Computed values

1. Ru₂Rh(001) surface (Cmcm, #63), film 4.3 angstroms in thickness: PET-OMat-S (machine-learned potential) specific surface energy 2.41 J/m^2
2. lead sulfite(001) surface (Pnma, #62), film 6.8 angstroms in thickness: DFT (PBEsol) specific surface energy 0.22 J/m^2
3. HfWNi₄(100) surface (C2/m, #12), film 15.6 angstroms in thickness: DFT (PBE) (remark: doubtful: it includes the strain energy of another functional's geometry) specific surface energy 2.59 J/m^2
4. MoPt2-type VPt2 (Immm), (110) surface, 8.9 Å film: DFT (PBE) specific surface energy 1.99 J/m^2
5. orthorhombic cesium lead bromide(010) surface, film 9.1 angstroms in thickness: PBE+D3 (remark: doubtful: it includes the strain energy of another functional's geometry) specific surface energy 0.27 J/m^2
6. Zr₃C₂N(101̄0) surface (P3̄1m, #162), film 14.6 angstroms in thickness: DFT (r2SCAN) (remark: doubtful: it includes the strain energy of another functional's geometry) specific surface energy 2.83 J/m^2
7. Ti (P6/mmm), (11-20) surface, 6.8 Å film: DFT (PBEsol) specific surface energy 2.30 J/m^2; vs measured: Ti (phase not stated): mean surface energy 1.69 J/m² (at melting point)
8. hafnium silicate(100) surface (I4̄m2, #119), film 7.5 angstroms in thickness: DFT (PBE) specific surface energy 0.72 J/m^2
9. CoNi(112̄0) surface (R3̄m, #166), film 6.1 angstroms in thickness: DFT (PBEsol) specific surface energy 2.82 J/m^2
10. YScInN3 (Imm2), (100) surface, 5.0 Å film: DFT (PBE) specific surface energy 2.21 J/m^2
11. PtPdSi₂(100) surface (Pmn2₁, #31), film 3.5 angstroms in thickness: DFT (PBE) (remark: doubtful: it includes the strain energy of another functional's geometry) specific surface energy 1.30 J/m^2
12. silver(101̄1) surface (R3̄m, #166), film 9.8 angstroms in thickness: SCC-DFTB (tight binding) specific surface energy 1.11 J/m^2; vs measured: Ag (Fm-3m): mean surface energy 1.14 J/m²